First-principles data

AlB2-type YB2 (P6/mmm), +2% uniaxial strain along [11-20], other dimensions held / DFT-LDA / calculated band gap 0.0 eV; vs experiment: unstrained YB2 (P6/mmm): band gap = 0 eV (metallic, no gap)